{"formula": "aluminum gallium antimonide (AlGa₃Sb₄)", "sg": "No. 215", "case": "Zn substituting for Al, 1/4 substitution", "xc": "PET-OMAD-S (machine-learned potential)", "substitutional energy [eV]": 0.37}
{"formula": "indium gallium aluminum phosphide (In₄GaAlP₆)", "sg": "No. 6", "case": "C substituting for P (next to 2 Ga and 2 In), 1/12 substitution", "xc": "PET-OMAD-S (machine-learned potential)", "substitutional energy [eV]": 3.07}
{"formula": "intermetallic TaRe", "sg": "No. 65", "case": "Sc substituting for Ta, 1/16 substitution", "xc": "DFT (PBEsol)", "remark": "doubtful: it includes the strain energy of another functional's geometry", "substitutional energy [eV]": 0.35}
{"formula": "Ga₄PAs₂Sb", "sg": "No. 156", "case": "Se substituting for P, 1/4 substitution", "xc": "PBE+D3", "remark": "doubtful: it includes the strain energy of another functional's geometry", "substitutional energy [eV]": 0.06}